Q: What does transition-state theory on optB88-vdW//r²SCAN+rVV10 give for bis(ethylcyclopentadienyl)ruthenium adsorbed on a full inhibitor layer of benzenethiol (bound by PhSH → C6H5S* + ½ H2; 5.4 per nm²) on pristine Cu(111) (1.48 nm² slab cell, gas phase at 10 Pa) (remark: not checked against measurements; with estimated vibrations)?
A: The log10 θ_eq of the intact molecule at 250 °C, neglecting reactions is -7.3.

Q: What does transition-state theory on optB88-vdW//r²SCAN+rVV10 give for the reaction HfCpCl3 → C5H4Cl3Hf* + H* (by C-H scission; HfCpCl3 = trichloro(cyclopentadienyl)hafnium) at a full inhibitor layer of bis(dimethylamino)dimethylsilane (bound by SiMe2(NMe2)2 → SiC6H17N2* + ½ H2; 1.9 per nm²) on pristine Ru(0001) (1.57 nm² slab cell, gas phase at 10 Pa) (remark: not checked against measurements; assumes that the H is carried off; the inhibitors move aside, over an unknown barrier; with estimated vibrations)?
A: The log10(r_net / s⁻¹) per site at 150 °C, competing reactions neglected is -10.5, the log10(r_net / s⁻¹) per site at 250 °C, competing reactions neglected is -8.9 and the log10(r_net / s⁻¹) per site at 350 °C, competing reactions neglected is -7.7.

Q: What does r²SCAN+rVV10 give for amorphous HfO₂ with a starting OH coverage of 6.7 nm⁻² and an adsorbed HCl loading of 1.7 nm⁻² (simulation cell with a 1.20 nm² cross-section parallel to the surface) (remark: one patch of a glass that a learned potential made)?
A: The back bonds broken per computational cell is 0.0.

Q: What does r²SCAN+rVV10 on rescaled r²SCAN geometries give for interstitial fluorine diffusion in cubic metallic silver (Ag) (Fm3̄m, no. 225) (remark: not checked against measurements)?
A: The 3D migration energy barrier E_m without zero-point correction is 0.34 eV and the ZPE-corrected 3D migration barrier (ZPE from r2SCAN) is 0.34 eV.

Task: estimate the a collision-limit estimate on CCSD(T)//PBE0-D3(BJ) result for the gas-phase reaction Ti(CH2SiMe3)(NMe2)3 → Ti(NMe2)3 + CH2SiMe3 (remark: not checked against measurements).
Answer: log10 of the upper-bound first-order rate constant (s⁻¹) in the high-pressure limit at 200 °C -12.2, log10 of the upper-bound first-order rate constant (s⁻¹) in the high-pressure limit at 300 °C -6.4 and log10 of the upper-bound first-order rate constant (s⁻¹) in the high-pressure limit at 400 °C -2.4

Q: What does LAK on r²SCAN geometries give for an H atom (of a hydroxyl; nearest O at 0.968 and 2.86 Å; its O has Ga at 1.93 Å (which has 4 O), Zn at 2.03 Å (5 O)) at interstitial H (charge -1; as a hydroxyl; nearest metals Ga at 2.4 Å, Zn at 2.5 Å, In at 3.1 Å, Ga at 3.4 Å and Zn at 3.6 Å) in a-InGaZnO₄ at a low density of 5.53 g/cm³ (remark: such values missed their lab check, which had only other elements; a learned potential made the glass; metals trap two of the electrons, and in HSE06 such forms are almost never as stable as charge +1; includes a lasting rearrangement of the glass)?
A: The ²H NMR quadrupolar coupling parameter C_Q is 0.296 MHz and the η_Q is 0.04.

Q: What does r²SCAN on HSE06 geometries give for a substitutional arsenic impurity at the nitrogen site in aluminium nitride (AlN) (charge +2, spin 1, about Cs symmetry, nucleus: Al with 3 N at 1.83 to 1.85 Å and 1 As at 2.37 Å, 2.37 Å from the atom with the most spin, mean of 2 alike)?
A: The ²⁷Al quadrupolar coupling constant is 16.1 MHz and the Voronoi spin population of the atom is 0.069 electrons.

Task: estimate the GGA-PBEsol result for tin replacing tungsten at the pure edge (1/2)⟨111⟩ dislocation in cubic wolfram (W) (Im3̄m, no. 229) (b = 1/2⟨111⟩, line direction ⟨112⟩, slip plane (110), defect spacing of 7.7 Å along the line).
Answer: nearest-neighbor distance of Sn at the dislocation core 2.76 Å, Löwdin atomic charge of Sn at the dislocation core -0.34 e, core-centre distance of the minimum-energy site 1.8 Å and excess Voronoi volume of its most stable site in the clean dislocation core 16.7 %

Q: What does HISS give for a •Si≡Si_3 centre near the interface of Si(001)/SiO₂/HfO₂ (0.4 Å into the Si from interface 1, the upper (001) face of Si against SiO2, total charge +1, reaction: Si-H + H in a bond of the channel → bare Si + H2) (remark: one path at one site in one model; the same calculation in HSE06 missed its lab check)?
A: The forward reaction barrier is 1.00 eV, the reverse energy barrier is 0.51 eV and the energy difference between final and initial states, E_f − E_i is 0.49 eV.

Q: What does scalar-relativistic LDA give for a neutral K atom interacting with a neutral Re atom in vacuum (state: lowest found, energy reference: free atoms) (remark: not checked against measurements; lacks spin-orbit coupling, which matters here)?
A: The potential energy of interaction with the atoms 1 Å apart is 138.7 eV, the potential energy of interaction with the atoms 1.1 Å apart is 88.00 eV, the potential energy of interaction with the atoms 1.2 Å apart is 56.86 eV, the potential energy of interaction with the atoms 1.3 Å apart is 37.10 eV, the potential energy of interaction with the atoms 1.4 Å apart is 24.13 eV and the potential energy of interaction with the atoms 1.5 Å apart is 15.33 eV.

Task: estimate the PBEsol on r²SCAN geometries result for the I2 stacking fault on (0001) in a random wurtzite Ga0.833Al0.167N alloy (without segregation) (remark: the same calculation in r2SCAN missed its lab check).
Answer: SFE 53.7 mJ/m²

Q: What does r²SCAN molecular dynamics give for one impact of a neutral 25 eV Ar atom on structurally rearranged amorphous Si₃N₄ surface bearing NH₂ and NH groups (incident along the normal, on a line that passes 1.32 Å from N 3.1 Å below the top and 1.86 Å from N 2.8 Å below the top, slab at 0 K, depths below the host's highest atom, negative above it) (remark: one trajectory, not a mean; a learned potential made the glass)?
A: The substrate kinetic energy E_k at 215.6 fs is 6.17 eV.

Task: estimate the GGA-PBEsol result for wurtzite-type ZnO with beryllium substituted on 8.33% of the cation sites (zero external stress, random alloy modelled by one Zn₄₄Be₄O₄₈ SQS) (remark: not checked against measurements).
Answer: clamped static relative permittivity perpendicular to the c axis 9.64 and static dielectric constant along c at fixed strain 10.52

Q: What does PBE0-D3(BJ)/SMD//B3LYP-D4 give for H₃O⁺-assisted Si–O bond cleavage by HF in the low-k organosilicate cluster model Si(OSiH₃)₂(CH₃)-OSiH₃ in aqueous solution (extra explicit H2O: 3, etchant: 1 mol/L, preassociated, pathway: direct, no adduct) (remark: this method missed its lab check; the change with temperature is unreliable)?
A: The base-10 logarithm of the per-bond Eyring rate in s⁻¹ at 80 °C and a pre-associated etchant concentration of 1 mol L⁻¹ is -2.1.

Task: estimate the rev-vdW-DF2//PBE0-D3(BJ) result for the gas-phase reaction SiBr3Cl → SiBr2Cl + Br.
Answer: reaction enthalpy at 298 K 350.5 kJ/mol

Q: What does transition-state theory on optB88-vdW//r²SCAN+rVV10 give for the reaction RuCp2 → C10H9Ru* + H* (by C-H scission, with the H going to the surface's N; RuCp2 = bis(cyclopentadienyl)ruthenium) at a full inhibitor layer of ethanol (bound by EtOH → C2H5O* + ½ H2; 6.7 per nm²), less one molecule per cell, on bare TiN(100) surface (1.78 nm² slab cell, gas phase at 10 Pa) (remark: not checked against measurements; a lower path may exist; its electronic state is in doubt; with estimated vibrations)?
A: The Arrhenius activation energy of the surface reaction starting from the adsorbed state at 250 °C is 2.42 eV, the log10 k_fwd (k_fwd in s⁻¹, adsorbed reactant) at 250 °C is -10.6 and the log10 of forward reaction events per site per second at 250 °C, disregarding the reverse reaction is -15.3.